Computed values

Compound; Space group; Method; Result
Ca4P2S; Cmmm; DFT-r2SCAN; atomic volume 28.6 Å³/atom
Na2ZrGe2O7(012) slab; P-1; r2SCAN+rVV10; surface energy σ 1.07 J m⁻²
Sc16Ni3Pd5; R3m; DFT-r2SCAN; formation energy -0.54 eV atom⁻¹
CsSn15Te15I; P1; DFT-r2SCAN; "shear modulus 13 GPa; modulus of elasticity in tension 32 GPa"
RbZn7Pd7TaF48; R3; r2SCAN0; "density 4.89 g/cm3; E_hull (compound itself excluded from the hull) 45 meV per atom"
Sc4Os3In(010) slab; Cmmm; DFT-r2SCAN; E_vac − E_F 3.93 eV
(NH4)8IrO4(IO4)7; P-4; HSE06+D3; calculated band-gap energy 2.38 eV
ZnBeGe2N4; I-4; DFT-r2SCAN; r2SCAN high-frequency relative permittivity 5.32